First-principles data

[HSE06 hybrid DFT] Pd₃Ni₃Ag₂Sn₄ (P2/m), neutral Pd vacancy (14-fold site), simulation box of 24 atoms: density of states within about 0.4 eV of the Fermi level = 0.276 states/eV per atom
[r2SCAN meta-GGA] ZrTa₂AlC₂ (P6₃/mmc), substitutional Hf on the Zr site, 1 of 8 replaced: density of states within about 0.4 eV of the Fermi level = 0.268 states/eV per atom
[r2SCAN+rVV10] YNi₄As₂ (P4₂/mnm), neutral Ni-on-As antisite, simulation box of 28 atoms: density of states within about 0.4 eV of the Fermi level = 0.820 states/eV per atom
[r2SCAN meta-GGA] Zr₂Ag (I4/mmm), substitutional In on the Ag site, 20% In-doped (remark: doubtful: it relaxed to a cell whose proportions differ from the given one's by over 8%): density of states within about 0.4 eV of the Fermi level = 0.799 states/eV per atom
[DFT (PBEsol)] CuNiAl3 (Cmcm): density of states within about 0.4 eV of the Fermi level = 0.398 states/eV per atom, highest zone-centre vibration of the computed cell = 356.2 cm⁻¹
[DFT (PBEsol)] Sc₅Ru₄Ga (P4/mmm), substitutional Zn on the Ga site, 1 of 4 replaced: density of states within about 0.4 eV of the Fermi level = 0.708 states/eV per atom
[r2SCAN meta-GGA] MgFeIr₂ (Fm3̄m), neutral Fe vacancy, simulation box of 32 atoms: density of states within about 0.4 eV of the Fermi level = 0.627 states/eV per atom, spin polarisation near the Fermi level = 18.68 %, net spin moment of the cell = 29.76 μB, largest spin moment on one atom = 3.414 μB
[r2SCAN+SOC] Y4SiPTe2 (P2/m): density of states within about 0.4 eV of the Fermi level = 0.275 states/eV per atom
[HSEsol] ordered Ta₀.₅Nb₀.₅C (P1̄): density of states within about 0.4 eV of the Fermi level = 0.285 states/eV per atom
[r2SCAN meta-GGA] Fe₆Co₂PdPtNi₆ (Fmm2): density of states within about 0.4 eV of the Fermi level = 0.691 states/eV per atom, spin polarisation near the Fermi level = -62.50 %, largest spin moment on one atom = 3.176 μB, energy of mixing from Fe3CoPtNi3 and Fe3CoPdNi3 in the Pmm2 structure = -1.792 meV/atom
[r2SCAN meta-GGA] Ag5Cu3 (C2/m) (remark: doubtful): density of states within about 0.4 eV of the Fermi level = 0.254 states/eV per atom
[vdW-DF3-opt1] Hf₂Zr₂C₃ (P1̄), substitutional O on the C site (next to 3 Hf and 3 Zr), 1 of 12 replaced: density of states within about 0.4 eV of the Fermi level = 0.359 states/eV per atom